r²SCAN ΔSCF run on a-InGaZnO4 model prepared by cooling at 3 K/ps, Zn atom (with a share of the trapped electrons; neighbours O at 2.08, 2.09 and 2.12 Å; nearest metal Ga at 2.38 Å; 4.52 Å from the defect) at interstitial H (charge -1; as a hydroxyl; nearest metals Zn at 2.5 Å, Ga at 2.7 Å, Ga at 2.8 Å, Zn at 2.8 Å and In at 2.9 Å) (remark: not checked against measurements; a learned potential made the glass; metals trap two of the electrons, and in HSE06 such forms are almost never as stable as charge +1; without the cell's charged background, about 0.2 eV higher per unit of positive charge) finished: ΔBE(Zn 2p) relative to the Zn mean in the defect-free film = 0.10 eV